DFT (PBEsol) run on AlGa₂Y₂N₅ (space group R3̄m, No. 166), same cell size and shape as Sc₂Ga₂AlN₅ finished: average distance from each atom to its closest neighbor = 2.110 Å, mean bond length between the Y site and its 6 nearest neighbours = 2.257 Å
DFT (r2SCAN) run on ordered InTe₀.₅S₀.₅ (space group Fmmm, No. 69), +1% (001) biaxial strain, out-of-plane dimension fixed finished: average distance from each atom to its closest neighbor = 2.842 Å, minimum distance from Te to its nearest neighbors = 2.828 Å, maximum distance from Te to its first-shell neighbors = 2.828 Å